DFT results

Substitutional Zn in Si-I (charge 0, spin 1, about C3v symmetry, nucleus: Zn with 4 Si at 2.34 to 2.45 Å, part of the defect and with the most spin) was studied in DD-PBE0 on HSE06 geometries (remark: the ground state is unsure; sensitive to the k-mesh), where its atomic spin population (Voronoi partitioning) equals 0.210 electrons.